Crystal	Case	Functional	Remark	Bond dissociation energy at 0 K [eV]
unimolecular gas-phase decomposition of TiF2(OH) to TiF2 + OH	-	CCSD(T)//ωB97X-D3(BJ)	not checked against measurements	5.36
the gas-phase dissociation MoO(NMe2)2 → MoO(NMe2) + NMe2	-	r2SCAN-D4//ωB97X-D3(BJ)	not checked against measurements	3.04
unimolecular gas-phase decomposition of BCl2(NCO) to BCl2 + NCO	-	CCSD(T)//ωB97X-D3(BJ)	not checked against measurements	5.67
gas-phase dissociation Cu(acac)(N2) → Cu(N2) + acac	acac: acetylacetonato	B2GP-PLYP-D3(BJ)//ωB97X-D3(BJ)	not checked against measurements; a ligand is only loosely held, with no true bond	4.36
gas-phase diatomic RuS dissociating to Ru + S	-	PBE0-D3(BJ)//ωB97X-D3(BJ)	not checked against measurements; an atom's spin-orbit lowering may be too small	4.01
gas-phase dissociation GeH3(OiPr) → GeH3 + OiPr	-	B2GP-PLYP-D3(BJ)//ωB97X-D3(BJ)	not checked against measurements	3.83
gas-phase dissociation α-terpinene → C10H15 (SMILES C[C](C)C1=CC=C(C)CC1) + H	parent molecule: 1-isopropyl-4-methyl-1,3-cyclohexadiene	r2SCAN-D4//ωB97X-D3(BJ)	not checked against measurements	2.93
gas-phase dissociation TiCpMe2 → TiMe2 + Cp	-	ωB97M-V//ωB97X-D3(BJ)	not checked against measurements	4.10
gas-phase dissociation Al(iPr)Cl2 → Al(iPr)Cl + Cl	-	PBE0-D3(BJ)//ωB97X-D3(BJ)	not checked against measurements	4.93
gas-phase TaCl4(OAc) fragmenting into TaCl3(OAc) and atomic chlorine	-	PBE0-D3(BJ)//ωB97X-D3(BJ)	not checked against measurements	3.85
unimolecular gas-phase decomposition of IrF3(OH) to IrF3 + OH	-	ωB97M-V//ωB97X-D3(BJ)	not checked against measurements	3.13
gas-phase dissociation SiHEt → SiEt + H	-	PBE0-D3(BJ)//ωB97X-D3(BJ)	not checked against measurements	3.09
gas-phase diatomic BaH dissociating to Ba + H	-	CCSD(T)//ωB97X-D3(BJ)	not checked against measurements	1.96
gas-phase diatomic SiO dissociating to Si + O	-	B2GP-PLYP-D3(BJ)//ωB97X-D3(BJ)	not checked against measurements	8.11
gas-phase dissociation SiCl3(OtBu) → SiCl2(OtBu) + Cl	-	PBE0-D3(BJ)//ωB97X-D3(BJ)	not checked against measurements	4.68
gas-phase GeCl2(OH)2 fragmenting into GeCl(OH)2 and atomic chlorine	-	ωB97M-V//ωB97X-D3(BJ)	not checked against measurements	3.97